Simulation summary

rearranged form of amorphous Si3N4 with F and NH, after replacing 0.9 N per nm² by 3 F each, reaction N(surface) + 3 HF(g) → 3 F(surface) + NH3(g), 1.16 nm² cell by RPBE//r2SCAN+rVV10 (remark: not checked against measurements; its edge-sharing tetrahedra may be unusually reactive; one patch of a glass that a learned potential made) => avg. reaction energy, zero to current coverage -3.89 eV
fluorinated MgO(111) surface (13.1 bridging F/nm²) after substitution of 6.6 O/nm² with 2 F per O, reaction O(surface) + 2 HF(g) → 2 F(surface) + H2O(g), 0.92 nm² cell by HSE06//r2SCAN+rVV10 (remark: not checked against measurements; a rebuilt layer, which a real surface needn't reach) => avg. reaction energy, zero to current coverage -1.67 eV, mean ΔE_rxn from 4.4 nm⁻² up to this coverage -1.94 eV
a-InGaZnO₄ with surface OH (rearranged structure) after OH → Br exchange at 3.4 sites/nm², reaction OH(surface) + 1/2 Br2(g) → Br(surface) + 1/2 O2(g) + 1/2 H2(g), 1.16 nm² cell by r2SCAN+rVV10 (remark: not checked against measurements; a rebuilt layer, which a real surface needn't reach; one patch of a glass that a learned potential made) => avg. reaction energy, zero to current coverage 1.15 eV
Cl-capped Si(100)-(2×1) dimer surface, one Cl per dimer atom, after F substitution of 6.8 Cl per square nanometre, reaction Cl(surface) + 1/2 F2(g) → F(surface) + 1/2 Cl2(g), 1.18 nm² cell by rev-vdW-DF2//r2SCAN+rVV10 (remark: r2SCAN+rVV10 missed its lab check on metals) => avg. reaction energy, zero to current coverage -1.98 eV
4H-SiC(0001), with one H on each top Si atom, after replacing 12.2 H per nm² by F, reaction H(surface) + 1/2 F2(g) → F(surface) + 1/2 H2(g), 0.98 nm² cell by HSE06//r2SCAN+rVV10 (remark: r2SCAN+rVV10 missed its lab check on metals; a rebuilt layer, which a real surface needn't reach; on the hexagonally stacked one of this polytype's two terraces) => avg. reaction energy, zero to current coverage -4.02 eV
initially bare Mo(100), after adsorbing 7.6 Cl per nm², reaction HCl(g) → Cl(surface) + 1/2 H2(g), 0.79 nm² cell by rev-vdW-DF2//r2SCAN+rVV10 (remark: r2SCAN+rVV10 missed its lab check; r2SCAN+rVV10's magnetism here may be an artefact) => avg. reaction energy, zero to current coverage -2.16 eV
hydroxylated monoclinic ZrO₂(1̄11), with 4.5 bridging OH per nm², after replacing 1.5 OH per nm² by F, reaction OH(surface) + 1/2 F2(g) → F(surface) + 1/2 O2(g) + 1/2 H2(g), 1.33 nm² cell by rev-vdW-DF2//r2SCAN+rVV10 (remark: not checked against measurements) => avg. reaction energy, zero to current coverage -0.81 eV
initially unpassivated copper (110) surface with nitrogen adsorbed to an areal density of 1.4 atoms/nm², reaction N(g) → N(surface), 0.72 nm² cell by RPBE//r2SCAN+rVV10 (remark: r2SCAN+rVV10 missed its lab check) => avg. reaction energy, zero to current coverage -3.75 eV
initially unpassivated nickel (100) surface with sulfur adsorbed to an areal density of 8.3 atoms/nm², reaction H2S(g) → S(surface) + H2(g), 0.96 nm² cell by r2SCAN+rVV10 (remark: this method missed its lab check) => avg. reaction energy, zero to current coverage -2.48 eV
initially unpassivated platinum (111) surface with iodine adsorbed to an areal density of 5.0 atoms/nm², reaction HI(g) → I(surface) + 1/2 H2(g), 0.80 nm² cell by r2SCAN+rVV10 (remark: this method missed its lab check; r2SCAN+rVV10's magnetism here may be an artefact) => avg. reaction energy, zero to current coverage -1.83 eV
originally adsorbate-free NiSi(010) (space group setting Pnma, shortest cell edge b) after an uptake of 7.1 F atoms/nm², reaction 1/2 F2(g) → F(surface), 1.13 nm² cell by RPBE//r2SCAN+rVV10 (remark: not checked against measurements; a rebuilt layer, which a real surface needn't reach; the starting surface has a lower form) => avg. reaction energy, zero to current coverage -3.82 eV, mean ΔE_rxn from 3.5 nm⁻² up to this coverage -3.53 eV
Si₀.₅Ge₀.₅(100)-(2×1), one H per dimer atom, with 3.3 H per nm² then replaced by F, reaction H(surface) + HF(g) → F(surface) + H2(g), 1.23 nm² cell by (RPA+rSE)@PBEsol//r2SCAN+rVV10 (remark: r2SCAN+rVV10 missed its lab check on metals; one random arrangement of the alloy) => avg. reaction energy, zero to current coverage -1.15 eV
surface-fluorinated bixbyite In₂O₃(111) (3.4 × 10¹⁴ bridging F/cm²) after HF uptake of 2.3 × 10¹⁴ cm⁻², reaction HF(g) → HF(surface, split or whole), 1.78 nm² cell by HSE06//r2SCAN+rVV10 (remark: not checked against measurements; a rebuilt layer, which a real surface needn't reach) => avg. reaction energy, zero to current coverage -1.08 eV, mean ΔE_rxn from 1.1 nm⁻² up to this coverage -1.17 eV
initially bare (101̄0)-oriented GaN after a surface uptake of 4.1 × 10¹⁴ HCl/cm², reaction HCl(g) → HCl(surface, split or whole), 0.99 nm² cell by RPA@PBEsol//r2SCAN+rVV10 (remark: not checked against measurements) => avg. reaction energy, zero to current coverage -3.05 eV
Ge(100)-p(2×2) + 4.7 H/nm², adsorbed on the bare buckled-dimer surface, reaction H(g) → H(surface), 1.28 nm² cell by rev-vdW-DF2//r2SCAN+rVV10 (remark: r2SCAN+rVV10 missed its lab check on metals) => avg. reaction energy, zero to current coverage -2.86 eV
clean AlN(101̄0) surface after uptake of 13.0 Cl atoms/nm², reaction HCl(g) → Cl(surface) + 1/2 H2(g), 0.93 nm² cell by HSE06//r2SCAN+rVV10 (remark: not checked against measurements; a rebuilt layer, which a real surface needn't reach) => avg. reaction energy, zero to current coverage -0.09 eV
initially bare TiN(100), after adsorbing 5.6 Cl per nm², reaction HCl(g) → Cl(surface) + 1/2 H2(g), 0.71 nm² cell by RPBE//r2SCAN+rVV10 (remark: not checked against measurements) => avg. reaction energy, zero to current coverage -1.08 eV
rearranged form of hydroxylated hexagonal La2O3(0001), with OH, after adsorbing 1.7 HCl per nm², reaction HCl(g) → HCl(surface, split or whole), 1.20 nm² cell by RPBE//r2SCAN+rVV10 (remark: not checked against measurements; a rebuilt layer, which a real surface needn't reach) => avg. reaction energy, zero to current coverage -1.63 eV, mean ΔE_rxn from 0.8 nm⁻² up to this coverage -1.54 eV
restructured a-HfO₂ with F after substituting 2 F for each of 0.8 O atoms per nm², reaction O(surface) + 2 HF(g) → 2 F(surface) + H2O(g), 1.20 nm² cell by HSE06//r2SCAN+rVV10 (remark: not checked against measurements; one patch of a glass that a learned potential made) => avg. reaction energy, zero to current coverage -1.18 eV
initially unpassivated aluminum (100) surface with hydrogen adsorbed to an areal density of 18.9 atoms/nm², reaction 1/2 H2(g) → H(surface), 1.27 nm² cell by rev-vdW-DF2//r2SCAN+rVV10 (remark: r2SCAN+rVV10 missed its lab check) => avg. reaction energy, zero to current coverage 0.03 eV, mean ΔE_rxn from 12.6 nm⁻² up to this coverage 0.06 eV
initially unpassivated tungsten (110) surface with oxygen adsorbed to an areal density of 1.2 atoms/nm², reaction O(g) → O(surface), 0.85 nm² cell by rev-vdW-DF2//r2SCAN+rVV10 (remark: r2SCAN+rVV10 missed its lab check) => avg. reaction energy, zero to current coverage -7.39 eV
clean NiAl(110) surface after uptake of 4.3 F atoms/nm², reaction HF(g) → F(surface) + 1/2 H2(g), 0.92 nm² cell by rev-vdW-DF2//r2SCAN+rVV10 (remark: r2SCAN+rVV10 missed its lab check; a rebuilt layer, which a real surface needn't reach) => avg. reaction energy, zero to current coverage -1.23 eV
TiO₂(110) (rutile, initially clean) following 1:2 O-to-Br exchange of 5.2 O/nm², reaction O(surface) + Br2(g) → 2 Br(surface) + 1/2 O2(g), 1.15 nm² cell by r2SCAN+rVV10 (remark: not checked against measurements; a rebuilt layer, which a real surface needn't reach; sensitive to the slab's thickness) => avg. reaction energy, zero to current coverage 0.97 eV
restructured amorphous SiO₂ surface bearing free OH groups following uptake of 5.5 HF per nm², reaction HF(g) → HF(surface, split or whole), 1.45 nm² cell by RPBE//r2SCAN+rVV10 (remark: not checked against measurements; a rebuilt layer, which a real surface needn't reach; its edge-sharing tetrahedra may be unusually reactive; one patch of a glass that a learned potential made) => avg. reaction energy, zero to current coverage -0.96 eV, mean ΔE_rxn from 4.1 nm⁻² up to this coverage -0.43 eV
initially unpassivated silver (100) surface with bromine adsorbed to an areal density of 12.0 atoms/nm², reaction HBr(g) → Br(surface) + 1/2 H2(g), 1.33 nm² cell by rev-vdW-DF2//r2SCAN+rVV10 (remark: r2SCAN+rVV10 missed its lab check; a rebuilt layer, which a real surface needn't reach) => avg. reaction energy, zero to current coverage -0.77 eV
initially bare Ru(0001), after adsorbing 4.0 S per nm², reaction H2S(g) → S(surface) + H2(g), 0.76 nm² cell by rev-vdW-DF2//r2SCAN+rVV10 (remark: r2SCAN+rVV10 missed its lab check) => avg. reaction energy, zero to current coverage -2.69 eV
a-Al₂O₃ with surface OH (rearranged structure) after OH → Br exchange at 5.4 sites/nm², reaction OH(surface) + 1/2 Br2(g) → Br(surface) + 1/2 O2(g) + 1/2 H2(g), 1.11 nm² cell by rev-vdW-DF2//r2SCAN+rVV10 (remark: not checked against measurements; a rebuilt layer, which a real surface needn't reach; one patch of a glass that a learned potential made) => avg. reaction energy, zero to current coverage 2.06 eV
clean RuAl(110) surface after uptake of 4.0 H atoms/nm², reaction 1/2 H2(g) → H(surface), 1.00 nm² cell by r2SCAN+rVV10 (remark: this method missed its lab check; r2SCAN+rVV10's magnetism here may be an artefact) => avg. reaction energy, zero to current coverage -0.82 eV, mean ΔE_rxn from 1.0 nm⁻² up to this coverage -0.83 eV
initially unpassivated iridium (111) surface with bromine adsorbed to an areal density of 3.9 atoms/nm², reaction HBr(g) → Br(surface) + 1/2 H2(g), 0.76 nm² cell by r2SCAN+rVV10 (remark: this method missed its lab check) => avg. reaction energy, zero to current coverage -1.50 eV
hydroxylated bixbyite Y₂O₃ (111) surface, bridging OH density 3.1 nm⁻², following replacement of 3.1 OH nm⁻² by Cl, reaction OH(surface) + HCl(g) → Cl(surface) + H2O(g), 1.94 nm² cell by rev-vdW-DF2//r2SCAN+rVV10 (remark: not checked against measurements) => avg. reaction energy, zero to current coverage -0.65 eV, mean ΔE_rxn from 2.1 nm⁻² up to this coverage -0.30 eV
fluorinated rutile SnO2(110), with 4.7 terminal F and 4.7 bridging F per nm², after adsorbing 6.2 HF per nm², reaction HF(g) → HF(surface, split or whole), 1.29 nm² cell by r2SCAN+rVV10 (remark: not checked against measurements; a rebuilt layer, which a real surface needn't reach; sensitive to the slab's thickness) => avg. reaction energy, zero to current coverage -0.63 eV, mean ΔE_rxn from 4.7 nm⁻² up to this coverage -0.86 eV
MoS₂ (monolayer) after 1:2 replacement of sulfur by oxygen (5.7 S nm⁻² replaced), reaction S(surface) + 2 H2O(g) → 2 O(surface) + H2S(g) + H2(g), 1.40 nm² cell by HSE06//r2SCAN+rVV10 (remark: not checked against measurements; a rebuilt layer, which a real surface needn't reach) => avg. reaction energy, zero to current coverage 3.08 eV, mean ΔE_rxn from 2.9 nm⁻² up to this coverage 2.49 eV